First-principles data

B3LYP-D4/C-PCM predicts that TS2 of the HF2⁻-mediated In-O bond cleavage with NH4⁺ in water for the In2O3 model cluster In(OH)2(H2O)-OIn(OH)2(H2O) (3 further explicit waters, etchant at 1 mol/L, its parts already together, a path on which the metal first binds the new group; at this point: In-F forms) has a In-O distance (bond to the leaving group) of 2.127 Å, a magnitude of the imaginary frequency of 82 cm-1, a In-F distance (forming bond) of 2.662 Å and an angle between the forming bond and the bond to the leaving group of 69 degrees.